Simulation summary

BiInO$_3$ (Pnma, no. 62) by r²SCAN => highest infrared-active longitudinal optical mode frequency 594 cm-1
SeS$_2$ (P1, no. 1), n-type conduction by HSE06 + SOC => Seebeck coefficient (1e+18 cm⁻³ doping, 300 K) -486 μV/K, Seebeck coefficient (1e+19 cm⁻³ doping, 300 K) -291 μV/K, Seebeck coefficient (1e+20 cm⁻³ doping, 300 K) -129 μV/K, Seebeck coefficient (1e+21 cm⁻³ doping, 300 K) -63 μV/K
alpha-quartz-type GaAsO$_4$, temperature: 300 K by r²SCAN => cubic anharmonicity of the forces at classical thermal amplitudes as a percentage of the harmonic term 16, percent 4-phonon contribution to τ⁻¹ of heat-carrying phonons 30, percent of lattice heat conduction due to interband phonon tunneling 8
TiS$_2$ (P6$_3$mc, no. 186), free holes by r2SCAN + SOC (remark: The undoped crystal's own electrons and holes change the coefficient by 10 μV/K or more up to 10¹⁸ per cm³ at 300 K, up to 10²⁰ at 600 K and up to 10²⁰ at 900 K, and the second set's often at heavier doping and lower temperature too. Those values hang on the gap, and on giving electrons and holes the same relaxation time. r2SCAN usually makes a gap too narrow. HSE06 gives these bands a gap of 0.68 eV) => Seebeck coefficient (1e+18 cm⁻³ doping, 600 K) 91 μV/K, Seebeck coefficient (1e+19 cm⁻³ doping, 600 K) 133 μV/K, Seebeck coefficient (1e+20 cm⁻³ doping, 600 K) 171 μV/K, Seebeck coefficient (1e+21 cm⁻³ doping, 600 K) 72 μV/K
Sr2Zn2O2SeS (P3m1), holes by r2SCAN + SOC => max. power factor/τ (T = 300 K) 3.9 ×10¹⁰ W/(m K² s), max. power factor/τ (T = 600 K) 10 ×10¹⁰ W/(m K² s), max. power factor/τ (T = 900 K) 17 ×10¹⁰ W/(m K² s)
SrGeO3 (P212121) by r²SCAN => averaged Sr self-IFC 98 N/m, averaged Ge self-IFC 583 N/m, averaged O self-IFC 238 N/m
CoAuS$_2$ (R$\bar{3}$m, no. 166) by r2SCAN + SOC (remark: The undoped crystal's own electrons and holes change the coefficient by 10 μV/K or more up to 10¹⁹ per cm³ at 600 K and up to 10²⁰ at 900 K, and the second set's often at heavier doping and lower temperature too. Those values, of which some even have their sign reversed, hang on the gap, and on giving electrons and holes the same relaxation time. r2SCAN usually makes a gap too narrow. HSE06 gives these bands a gap of 1.19 eV) => n$_i$ at room temperature 4.8e+15 per cm³, n$_i$ at 600 K 1.4e+18 per cm³, n$_i$ at 900 K 1.4e+19 per cm³
stannite Cu$_2$CdSiTe$_4$ by r2SCAN+rVV10 => upper limit of the phonon spectrum 363 cm-1, ω$_{LO}$,max at Γ 363 cm-1, mean phonon frequency 141 cm-1, Debye temp. (from avg. phonon frequency) 270 K, maximum phonon gap 144 cm-1, vibrational energy at 0 K 26.2 meV per atom
SrSnF$_6$ (Fm$\bar{3}$m, no. 225) by r²SCAN => volume 21 A^3/atom
KAsO$_2$ (Pbcm, no. 57), temperature: 300 K by r²SCAN => median group velocity of heat-carrying phonons along the direction of lowest thermal conductivity 1.4 km s⁻¹, median phonon scattering time for heat-carrying modes in the direction of poorest heat conduction 12 ps
Y$_6$S$_5$ (C2/m, no. 12) by r²SCAN => electron-phonon interaction constant λ$_{el}$-ph 0.39, share of the total EPC constant due to the three lowest-frequency phonon branches 14 %, SC transition temperature (Tc) 0.23 K, anisotropic superconducting transition temperature 0.26 K, McMillan T$_c$ 0.26 K, T$_c$^AD 0.27 K
HfVO$_4$ (P2/c, no. 13), temperature: 300 K by r2SCAN+U => phononic part of the thermal conductivity 8.2 W/m-K, κ$_{lat}$ without phonon-isotope scattering 8.2 W/m-K, κ$_{lat}$ (grain size 100 nm) 5.3 W/m-K, thermal diffusivity of the lattice 2.8 mm²/s, isochoric volumetric heat capacity 2.96 MJ/(m³ K), anharmonic linewidth/frequency (heat-capacity-weighted, %) 1.9